Task: estimate the r²SCAN result for Cu2Sb-type manganese aluminum germanide (No. 129).
Answer: magnetic moment per atom 0.8 μ_B/atom
As measured, it has a saturation moment per atom of 0.567 μB (Cu2Sb type).

Task: estimate the HSE06 with r2SCAN's spin-orbit shift result for a WSeS/PtTeSe heterobilayer.
Answer: theoretical E$_{g}$(PtTeSe) 1.13 eV and theoretical E$_{g}$(WSeS) 1.90 eV

Q: What does r2SCAN+rVV10 give for Fm-3m TiN(100) on Pnma SrGd2O4(100) (remark: this method failed a lab check: work of separation)?
A: The interfacial work of separation is 0.692 J m⁻².

Task: estimate the r2SCAN+rVV10 result for rhombohedral CaUO$_{4}$(01$\bar{1}$2) covered by hexagonal V$_{2}$AlC(0001) (remark: this method failed a lab check: work of separation).
Answer: interfacial work of separation 2.96 J m⁻²

Task: estimate the r2SCAN+rVV10 result for cubic CsCl(110) covered by tetragonal InGaP$_{2}$(112) [zincblende (110)], lattice match 2.
Answer: interfacial work of separation 0.390 J m⁻², shortest interfacial contact distance 2.70 Å and interface dipole Δ 2.23 eV

Q: What does r2SCAN+rVV10 give for hexagonal K$_{3}$P(10$\bar{1}$0) covered by rhombohedral Bi$_{2}$Te$_{3}$(0001)?
A: The interfacial work of separation is 0.483 J m⁻², the shortest interfacial contact distance is 2.52 Å and the interface dipole Δ is 2.21 eV.

Q: What does r2SCAN+rVV10 give for NiAl(110) on BaO-ended BaZrO3(001) (cubic perovskite structure)?
A: The equilibrium interfacial distance d$_{0}$ is 2.72 Å.

Task: estimate the r2SCAN+rVV10 with HSE06 band edges result for a trigonal BaMg$_{2}$Bi$_{2}$(0001)/cubic BaSnO$_{3}$(100) stack.
Answer: valence band step from BaSnO$_{3}$ to BaMg$_{2}$Bi$_{2}$ 3.34 eV and conduction band step from BaSnO$_{3}$ to BaMg$_{2}$Bi$_{2}$ 1.33 eV